First-principles data

Zr2Al (space group I4/mcm)
functional: anisotropic Eliashberg theory in r2SCAN
T_c (anisotropic Eliashberg, r2SCAN): 1.8 K

ZrAs (space group Fm-3m)
functional: anisotropic Eliashberg theory in r2SCAN
T_c (anisotropic Eliashberg, r2SCAN): 7.9 K